{"formula": "Hf2NiAsP", "sg": "P6_3/mmc", "case": "silver at the nickel position, sublattice concentration 1/6", "xc": "TM", "remark": "doubtful: it includes the strain energy of another functional's geometry", "substitution energy [eV]": 3.1}
{"formula": "La2Rh2In", "sg": "P4/mbm", "case": "(100) surface, 3.8 Å film", "xc": "optB88-vdW", "remark": "doubtful", "work function φ [eV]": 2.6}
{"formula": "ZrS3", "sg": "P2_1/m", "xc": "r2SCAN0", "theoretical largest spacing between adjacent energy levels near the Fermi level [eV]": 2.894, "theoretical energy separation between the highest filled and lowest empty states [eV]": 2.894, "experimental value": "optical gap = 2.17 eV (monoclinic, single crystal, optical transmission)"}
{"formula": "Sr2SnO4", "sg": "P42/ncm", "case": "As substituting for O (site 3 of 3), 1 in 16", "xc": "HSE06", "remark": "doubtful: it includes the strain energy of another functional's geometry", "substitution energy [eV]": 6.4}
{"formula": "Pt2PdAu9", "sg": "P4/mmm", "case": "Zn substituting for Au (site 2 of 4), 1 in 18", "xc": "AM05", "near-Fermi-level density of states (DOS, window half-width ≈ 0.4 eV) [states/eV per atom]": 0.388}
{"formula": "Ba2Y2SbAs", "sg": "Cmcm", "xc": "MACE-MPA-0 (machine-learned potential)", "heat of formation [eV atom⁻¹]": -0.9}
{"formula": "Zr4CuGa", "sg": "I422", "case": "neutral copper-on-zirconium antisite, calculated in a cell of 24 atoms", "xc": "r²SCAN", "near-Fermi-level density of states (DOS, window half-width ≈ 0.4 eV) [states/eV per atom]": 0.913}
{"formula": "Hf2Co2Zn", "case": "slab model of the (010) surface, ca. 10 Å thick, in the ordered crystal's own setting, outermost Co sites occupied by Cu", "xc": "r²SCAN", "work function φ [eV]": 4.3}
{"formula": "Cd4Se3Te", "sg": "Pc", "case": "bismuth at the tellurium position, sublattice concentration 1/4", "xc": "PBEsol", "remark": "doubtful", "total spin magnetic moment of the cell [Bohr magnetons]": 0.332, "largest single-site spin moment (m_max) [Bohr magnetons]": 0.076}
{"formula": "2H-WS2", "case": "cadmium at the tungsten position, sublattice concentration 1/8", "xc": "r2SCAN+D3(BJ)", "lattice parameter a [Å]": 3.233, "unit-cell edge length c [Å]": 12.29, "average of the 6 shortest interatomic distances from the doping site [Å]": 2.556, "per-atom volume change ΔV/V0 [%]": 3.170}
{"formula": "Pt2Pd8Sn", "sg": "P-1", "case": "neutral palladium vacancy defect (site 1 of 4), relative to the pure elements, supercell of 33 atoms", "xc": "r2SCAN+SOC", "remark": "doubtful: it includes the strain energy of another functional's geometry", "E_form [eV]": 1.1}
{"formula": "beta-PbO2", "sg": "P42/mnm", "case": "Au substituting for Pb, 1 in 8", "xc": "r2SCAN+rVV10", "theoretical energy separation between the highest filled and lowest empty states [eV]": 0.000}
{"formula": "cotunnite-type ZrO2", "sg": "Pnma", "xc": "r2SCAN+rVV10", "median energy of optical excitations [eV]": 8.366}
{"formula": "MoPdRh7", "sg": "Imm2", "xc": "HSE06", "near-Fermi-level density of states (DOS, window half-width ≈ 0.4 eV) [states/eV per atom]": 0.611}
{"formula": "BaSr2Ru3O9", "sg": "R3m", "xc": "HSE06", "remark": "doubtful: it includes the strain energy of another functional's geometry", "heat of formation [eV atom⁻¹]": -1.8}
{"formula": "FeSb2", "sg": "Pnnm", "case": "(010) surface, 6.4 Å film", "xc": "MACE-MPA-0 (machine-learned potential)", "surface energy σ [J m⁻²]": 0.8}
{"formula": "HfNbAg(100)", "sg": "P4/nmm", "case": "film 6.8 angstroms in thickness", "xc": "PBEsol", "near-Fermi-level density of states (DOS, window half-width ≈ 0.2 eV) [states/eV per atom]": 1.105}
{"formula": "Pt4Pd3Sb(100)", "sg": "I4/mmm", "case": "film 4.0 angstroms in thickness", "xc": "PET-OMat-S (machine-learned potential)", "surface energy σ [J m⁻²]": 1.4}
{"formula": "AlN", "sg": "Fm-3m", "xc": "PBEsol", "electron effective mass [mₑ]": 0.39}
{"formula": "Sc2Ir5P2", "sg": "P4/mmm", "case": "gold at the iridium position (14-fold site), sublattice concentration 1/20", "xc": "HSE06", "near-Fermi-level density of states (DOS, window half-width ≈ 0.4 eV) [states/eV per atom]": 0.201}
{"formula": "AuInBi(11-20)", "sg": "P6_3mc", "case": "film 6.7 angstroms in thickness", "xc": "PET-OMat-S (machine-learned potential)", "surface energy σ [J m⁻²]": 0.4}
{"formula": "Fe3PtNi2", "sg": "Cmmm", "case": "(100) surface, 5.4 Å film", "xc": "PBEsol", "surface energy σ [J m⁻²]": 2.6}
{"formula": "ZrTa2MoS8", "sg": "Pmm2", "case": "neutral sulfur vacancy defect (next to 2 Mo and 1 Ta), relative to the pure elements, supercell of 24 atoms", "xc": "r²SCAN", "remark": "doubtful: it includes the strain energy of another functional's geometry", "E_form [eV]": 3.0}
{"formula": "MgSc2Se(11-20)", "sg": "R-3m", "case": "film 5.4 angstroms in thickness", "xc": "LDA", "remark": "doubtful: it includes the strain energy of another functional's geometry", "surface energy σ [J m⁻²]": 1.1}